Computed values

HSE06@PBE gives the calcium zirconium tin oxide Ca2ZrSnO6 [I4/m] a calculated minimum vertical band gap of 6.121 eV. DFT (LDA) predicts that MoAl [Cmmm] (+4.5% uniaxial strain along [100]) has a calculated band gap of 0.0 eV. DFT (r2SCAN) gives the barium strontium titanium oxide Ba2SrTi3O9 [Cmmm] (uniaxially strained by +2.4% along [100]) an average volume per atom of 13 Å^3/atom. B3PW91 gives ordered AlSb0.75As0.25 [P-43m] a calculated minimum vertical band gap of 2.134 eV. PET-OMat-S (machine-learned potential) gives ordered Ga0.5Al0.5 [R-3m] an average volume per atom of 18 Å^3/atom. hybrid DFT (HSE06) predicts that rhombohedral AlBiO3 has a calculated minimum vertical band gap of 4.042 eV. SevenNet-l3i5 (machine-learned potential) gives intermetallic Ti3Al5 [Pmmm] (uniaxially strained by -2% along [100]) a total energy per atom referenced to zero strain of 1.609 meV atom⁻¹ and a tension-positive uniaxial stress of -1.564 GPa. PET-MAD-S 1.6 (machine-learned potential) predicts that NbSi3C2Ge2 [Amm2] (remark: doubtful: it relaxed to a cell whose proportions differ from the given one's by over 8%) has an average volume per atom of 16 Å^3/atom. B3LYP predicts that ordered AlSb0.75P0.25 [P-43m] (lattice fixed to that of Al4As3P) has a calculated band gap of 1.8 eV. DFT (r2SCAN) predicts that NbTaTi2Si4 [Pmm2] has an average volume per atom of 15 Å^3/atom. HSE06@PBE predicts that Al2InPAs2 [I-4m2] has a calculated band gap of 2.0 eV. SevenNet-0 (machine-learned potential) predicts that the cesium zinc chloride CsZnCl3 [R-3m] has a formation energy of -1.6 eV atom⁻¹.